{"compound": "cubic Ca₂NiWO₆", "space_group": "Fm-3m, No. 225", "method": "HSE06 hybrid DFT", "net magnetic moment μ [μB per atom]": 0.20}